* gas-phase reaction CHCCHCCHCHO → CHCCHCCH + HCO: PBE0-D3(BJ) (remark: not checked against measurements) reaction enthalpy at 298 K 296.6 kJ/mol, reaction entropy at 298 K and 1 bar 172 J/(mol K)
* wurtzite aluminum nitride, Si atom occupying a N lattice site ($\mathrm{Si_{N}}$), net magnetization 2 μB (q = +3), 3 μB (q = +2): DFT-HSE06 (remark: one charge is never the lowest (negative U); the spin is unsure) mass-weighted displacement ΔQ between the charge states (+3/+2) 5.67 amu^½ Å, largest displacement of an atom between the charge states (+3/+2) 0.69 Å
* gas-phase dissociation CoCp(C2H4)2 → Co(C2H4)2 + Cp: B2GP-PLYP-D3(BJ)//ωB97X-D3(BJ) (remark: not checked against measurements; the double hybrid and the other functionals disagree) bond dissociation energy at 0 K 4.77 eV
* decomposition of adsorbed SiI$_2$OC(CH$_3$)(CHC(CH$_3$)(O)) to adsorbed SiIOC(CH$_3$)(CHC(CH$_3$)(O)) and an adsorbed iodine atom on the silicon-terminated (011) surface of RhSi in the MnP structure (indexed with b < a < c): rev-vdW-DF2 (remark: not checked against measurements) reaction energy (each species adsorbed separately) -0.51 eV
* amorphous In-Ga-Zn oxide (In:Ga:Zn = 2:1:1), O atom (bonded to 2 In and 1 Ga at 1.84 to 2.17 Å), defect-free, quenched sample 7: r2SCAN with semicore states (remark: such values missed their lab check; a learned potential made the glass; the sign means little, as η is near 1) quadrupole coupling C_Q of ¹⁷O -4.65 MHz
* surface reaction Al(N(CH$_3$)$_2$)3I(ads) → Al(N(CH$_3$)$_2$)3(ads) + I(ads) on Al$_3$Ta(110) with Al termination: RPBE//rev-vdW-DF2 activation barrier from the adsorbed reactant 0.37 eV
* Al(N(CH$_3$)$_2$)3Cl surface species on the Al-terminated (100) facet of RuAl: optB88-vdW//rev-vdW-DF2 (remark: the same calculation in rev-vdW-DF2 missed its lab check) formation energy (against Al(s), CH4(g), NH3(g), HCl(g) and H2(g)) -0.59 eV
* amorphous indium gallium zinc oxide with an atomic ratio of In:Ga:Zn = 3:1:2, In atom (bonded to 5 O and 1 H; to 5 O without the defect; 1.83 Å from the defect) at an O vacancy holding one H (charge -1; as H on metal; the missing O was bonded to 3 In and 1 Zn; nearest metals Zn at 1.7 Å, In at 2.1 Å, In at 2.4 Å, In at 2.5 Å and In at 3.5 Å): LAK on r2SCAN geometries (remark: such values missed their lab check, which had only other elements; a learned potential made the glass; it may ionize in a larger cell; metals trap two of the electrons, and in HSE06 such forms are almost never as stable as charge +1) quadrupole coupling C_Q of ¹¹⁵In -197 MHz
* protolysis reaction PtCl₂(CO)₂(g) + CH₃CH(CH₃)OH(g) → Pt(CH₃CH(CH₃)O)Cl(CO)₂(g) + HCl(g): ωB97M-V//ωB97X-D3(BJ) (remark: this method missed its lab check on activation energies) transition-state enthalpy at 298 K (relative to the separated reactants, singlet path, step 2 of 2) 65.7 kJ/mol
* bixbyite yttrium oxide, Bi atom occupying an Y lattice site ($\mathrm{Bi_{Y}}$), Wyckoff 8a site, 6-fold coordinated by O, mean neighbour distance 2.28 Å: r2SCAN with HSE06 band edges (remark: spin-orbit coupling matters here, and is left out; the host's gap may be too narrow) transition level above valence band (+2/0) 1.75 eV, transition level below conduction band (+2/0) 3.91 eV, transition level above valence band (0/-2) 4.74 eV, transition level below conduction band (0/-2) 0.91 eV
* gas-phase reaction e + CBr$_2$I → CBrI + Br⁺ + 2e: PBE0-D3(BJ)//ωB97X-D3(BJ) (remark: not checked against measurements) thermochemical threshold energy at 0 K 14.35 eV
* reactant complex of the gas-phase protolysis Cu(iPr-amd) + N2H4 → Cu(NH2NH) + HiPr-amd, singlet; HiPr-amd: N,N'-diisopropylacetamidine, iPr-amd: N,N'-diisopropylacetamidinate: PW6B95-D3(BJ)//ωB97X-D3(BJ) (remark: not checked against measurements) enthalpy at 298 K relative to the separated reactants -122.5 kJ/mol
* N2 adsorbed on Mo(110): detailed balance with unit sticking on optB88-vdW//rev-vdW-DF2 (remark: the same calculation in rev-vdW-DF2 missed its lab check on binding energies) log10 of the desorption rate constant in s⁻¹ (200 °C) 0.6, log10 of the desorption rate constant in s⁻¹ (300 °C) 3.3, log10 of the desorption rate constant in s⁻¹ (400 °C) 5.2
* gaseous bis(tert-butylimido)bis(dimethylamido)tungsten (W(NtBu)2(NMe2)2), N atom (bonded to C and W; one of 2 alike), isolated molecule: r2SCAN ΔSCF on r2SCAN+rVV10 geometries (remark: its lab check passed, but lacked some of these elements) core-level N 1s binding energy (from the vacuum level, calibrated to one measured line) 402.06 eV, core-level N 1s binding-energy shift (relative to N bonded to 3 H in gaseous NH3) -3.46 eV, initial-state part of the N 1s shift (relative to N bonded to 3 H in gaseous NH3) -0.39 eV, final-state (screening) part of the N 1s shift (relative to N bonded to 3 H in gaseous NH3) -3.07 eV
* W(110) (clean surface), FC6H4NH2 adsorbed, 1.13 nm² slab cell, gas phase at 10 Pa: transition-state theory on rev-vdW-DF2//r2SCAN+rVV10 (remark: this method missed its lab check on desorption) log10 of the equilibrium fractional coverage by the intact molecule, ignoring reactions (250 °C) 0.0
* reaction Ti(N(CH3)2)Cl* → TiCl* + N(CH3)2* on Al-terminated γ-TiAl(110): harmonic transition-state theory on r2SCAN+rVV10//rev-vdW-DF2 (remark: the same calculation in rev-vdW-DF2 missed its lab check on barriers; the energy of spin polarization is rev-vdW-DF2's; the slab's lower magnetic state isn't used) log10 of the forward rate constant in s⁻¹ (200 °C) -0.6, log10 of the forward rate constant in s⁻¹ (300 °C) 1.7, log10 of the forward rate constant in s⁻¹ (400 °C) 3.2, log10 of the backward rate constant in s⁻¹ (300 °C, per site at unit coverages) 8.9